Calculated properties

## Fr4ZnSb2 (R-3m)
PBEsol+SOC results
remark: without LO-TO splitting
highest optical phonon frequency at Γ: 274 cm⁻¹